Calculated properties

Formula	Symmetry	Functional	Formation energy [eV/atom]
sodium yttrium borohydride	Cmcm, No. 63	DFT-r2SCAN	-0.33
CdCON2H4Cl2	P-1	r²SCAN+rVV10	-0.82